Simulation summary

formula & system & theory & average DOS within approximately ±0.2 eV of the Fermi level [states/eV per atom] \\
\hline
AuAsTe & (010) slab, ~8 Å thick, indexed on the ordered crystal's axes, outermost As replaced by Bi & HSE03 & 0.336 \\